DFT results

With r2SCAN+rVV10, we obtain for tetragonal PbCr3P [P-421m, #113] (remark: doubtful) a density of states N(E) averaged over approximately E_F ± 0.2 eV of 0.464 states/eV per atom, a spin polarization around the Fermi energy of 45.19 % and a highest spin moment of any atom of 3.336 μ_B.
With PBEsol, we obtain for hexagonal SnNi2Au [P-6m2, #187] a formation enthalpy of 0.0 eV per atom.
With PBEsol, we obtain for rhombohedral CrIn6O12 [R-3, #148] an atomic volume of 12 A^3/atom.
Calculations on a sheet of SnPtS2Se2 with r²SCAN yield a VBM depth below vacuum of 6.3 eV.
With r²SCAN, we obtain for monoclinic GaB3N3As [Cm, #8] a computed min. direct gap of 0.696 eV.
Calculations on rhombohedral HgMnTe2 [R3m, #160] with PBE (remark: not the ground state) yield a highest spin moment of any atom of 4.127 μ_B.
With r2SCAN+rVV10, we obtain for trigonal Sn6C5Ge [P3m1, #156] (remark: doubtful) a density of states N(E) averaged over approximately E_F ± 0.4 eV of 0.180 states/eV per atom.
With PBE+SOC, we obtain for MgGePBi [R3m] (-1.6% uniaxial strain along [1-100]) (remark: doubtful) a density of states N(E) averaged over approximately E_F ± 0.2 eV of 0.368 states/eV per atom.
With HSE06@PBE, we obtain for GaAlN2 [Cm] (+1.2% biaxial strain in the (001) plane) a computed min. direct gap of 3.897 eV.
With PBEsol, we obtain for Ruddlesden-Popper MoSr2O4 (in the Sr2SnO4 lattice) a density of states N(E) averaged over approximately E_F ± 0.2 eV of 0.364 states/eV per atom, a spin polarization around the Fermi energy of 25.92 % and a highest spin moment of any atom of 0.945 μ_B.
With vdW-DF-cx, we obtain for MoSnTe4 [P3m1] (remark: doubtful: it includes the strain energy of another functional's geometry) a formation enthalpy of 0.0 eV per atom.
Calculations on TaTiSi2 [Cmmm] with LDA yield an atomic volume of 15 A^3/atom.